intermetallic URuGa5 (P4/mmm, tetragonal), +1.2% [110]/[001] shear strain by PET-OMat-S (machine-learned potential) (remark: not the ground state) -> energy difference ΔE with respect to the unstrained lattice 0.639 meV atom⁻¹, shear stress 0.936 GPa
Ni3Si (Pm-3m), -1% biaxial strain in the (110) plane by GFN1-xTB (tight binding) -> energy difference ΔE with respect to the unstrained lattice 0.223 meV atom⁻¹, average of the two in-plane principal stresses (tension taken as positive) -0.732 GPa